optPBE-vdW run on SnNb2O6 (C2/c), (001) surface, 11.1 Å film finished: ionisation energy = 6.91 eV
r2SCAN run on (11-20) Rb₂KAt₃ surface (P-3m1), 5.2 Å slab finished: ionisation energy = 5.46 eV
HSE12s run on tin selenide SnSe₅ (C2/m), two-dimensional crystal, thickness of 2 layers finished: ionisation energy = 6.13 eV
WC run on Ag2SO3 (P21/c), (001) surface, 4.7 Å film finished: ionisation energy = 5.76 eV
r2SCAN run on SrVO3 (P21/m), (010) surface, 4.0 Å film finished: ionisation energy = 3.20 eV
PBEsol run on Eu2CN2Cl2 (C2/m), (100) surface, 4.7 Å film finished: ionisation energy = 2.57 eV
HSE06 run on (1 1 0) La₂NSeF surface (C2/m), 7.6 Å slab (remark: doubtful: the cells may differ in a second way, such as a distortion that only some of them made, so their differences needn't come from the stated change) finished: ionisation energy = 4.03 eV
PBEsol run on (0 1 0) Cd₃S₂Te surface (Fdd2), 6.4 Å slab finished: ionisation energy = 5.69 eV